Computed values

TaI2ClF6 in C2/c was studied in rev-vdW-DF2, where its net magnetic moment μ equals 0.0 μB/atom.
Within r2SCAN, from the Fermi surface, Fe₂MnGa in P4/mmm is found to have a ⟨ħω_p⟩ of 3.51 eV.
SrGeN2 in I-42d was studied in r2SCAN, where its mean atomic volume equals 14 Å^3/atom.
BiTiS2 in R-3m was studied in r2SCAN, where its ΔEf equals -1.1 eV atom⁻¹.